DFT results

We ran DFT-r2SCAN on substitutional Zn on the Rh site at the Σ3 (112)[1-10] symmetric tilt grain boundary of CsCl-type RhAl (replacing Rh at the most open boundary site, coverage of one solute atom per 0.87 nm²) (remark: not checked against measurements) and found that its segregation energy from substitutional solution in the RhAl bulk (negative when the solute is bound) is -0.41 eV.